Simulation summary

Ca2Cu3ZnAl4 (P-4m2); r2SCAN meta-GGA; Cu 3d orbital occupancy per atom 9.7; band center ε_3d − E_F of occupied Cu states -3.46 eV; Zn 3d orbital occupancy per atom 9.9; band center ε_3d − E_F of occupied Zn states -7.59 eV; Al 3p orbital occupancy per atom 2.8; band center ε_3p − E_F of occupied Al states -2.56 eV
La3Pd2Sn3 (Cmcm, No. 63); r2SCAN meta-GGA; La 5d orbital occupancy per atom 2.0; band center ε_5d − E_F of occupied La states -2.03 eV; La 4f orbital occupancy per atom 0.2; band center ε_4f − E_F of occupied La states -1.43 eV; Pd 4d orbital occupancy per atom 9.3; band center ε_4d − E_F of occupied Pd states -2.99 eV
Ca5Sb3 (P63/mcm, No. 193); r2SCAN+rVV10; Sb 5s orbital occupancy per atom 1.8; band center ε_5s − E_F of occupied Sb states -9.63 eV; Sb 5p orbital occupancy per atom 4.9; band center ε_5p − E_F of occupied Sb states -2.77 eV
Mg2PdF8 (C2/m, No. 12); r2SCAN meta-GGA; Pd 4d orbital occupancy per atom 7.5; occupied Pd 4d band center relative to the valence band maximum -3.36 eV; F 2p orbital occupancy per atom 5.7; occupied F 2p band center relative to the valence band maximum -2.43 eV
Y2Ga2Sn (P4/mbm, No. 127); r2SCAN meta-GGA; Sn 5s orbital occupancy per atom 1.2; band center ε_5s − E_F of occupied Sn states -7.92 eV; Sn 5p orbital occupancy per atom 2.7; band center ε_5p − E_F of occupied Sn states -3.19 eV
Sr4Au3In (Pmm2); r2SCAN meta-GGA; Au 5d orbital occupancy per atom 9.8; band center ε_5d − E_F of occupied Au states -4.66 eV; In 5s orbital occupancy per atom 1.7; band center ε_5s − E_F of occupied In states -5.34 eV; In 5p orbital occupancy per atom 3.0; band center ε_5p − E_F of occupied In states -1.46 eV
SmMo6S8 (R-3); r2SCAN meta-GGA; Sm 5d orbital occupancy per atom 1.7; Mo 4d orbital occupancy per atom 5.2; band center ε_4d − E_F of occupied Mo states -2.63 eV; S 3p orbital occupancy per atom 4.5; band center ε_3p − E_F of occupied S states -3.93 eV
Cs3Sc2Br9 (P63/mmc); r2SCAN+rVV10; Cs 5p orbital occupancy per atom 6.0; occupied Cs 5p band center relative to the valence band maximum -6.57 eV; Sc 3d orbital occupancy per atom 1.6; Br 4p orbital occupancy per atom 5.5; occupied Br 4p band center relative to the valence band maximum -1.35 eV